{"compound": "PtSn₂ contact to AlN(101̄0)", "method": "r²SCAN", "γ_int [J/m²]": 2.09}
{"compound": "LaPt₂ contact to InGaP₂(110)", "method": "r²SCAN", "γ_int [J/m²]": 0.17}
{"compound": "CuTe contact to 4H-SiC(0001̄)", "method": "r²SCAN", "γ_int [J/m²]": 1.62}
{"compound": "CrSi contact to β-Ga₂O₃(100)", "method": "r²SCAN", "γ_int [J/m²]": 0.13}
{"compound": "Ru contact to InAlAs₂(001)", "method": "r²SCAN", "γ_int [J/m²]": 0.98}
{"compound": "PtSn₂ contact to In₂AsP(001)", "method": "r²SCAN", "γ_int [J/m²]": 0.70}
{"compound": "VN contact to ZnSe(110)", "method": "r²SCAN", "γ_int [J/m²]": 1.19}
{"compound": "Al contact to InGaAs₂(001)", "method": "r²SCAN", "γ_int [J/m²]": 0.60}
{"compound": "Ni contact to β-Ga₂O₃(2̄01)", "method": "r²SCAN", "γ_int [J/m²]": 1.87}
{"compound": "NbN contact to AlGaN₂(0001̄)", "method": "r²SCAN", "γ_int [J/m²]": 0.44}
{"compound": "TaN on InP(110)", "method": "r²SCAN", "γ_int [J/m²]": 0.77}
{"compound": "NbN contact to CdSe(0001)", "method": "r²SCAN", "γ_int [J/m²]": 0.73}
{"compound": "RhPb contact to Ge(100)", "method": "r²SCAN", "γ_int [J/m²]": 0.19}
{"compound": "Co₂Si contact to Si(100), with Ga segregated at the interface", "method": "r²SCAN", "γ_int [J/m²]": 0.65}
{"compound": "YCo2 on 4H-SiC(0001)", "method": "r²SCAN", "γ_int [J/m²]": 0.73}
{"compound": "In contact to InAlAs₂(110)", "method": "r²SCAN", "γ_int [J/m²]": 0.35}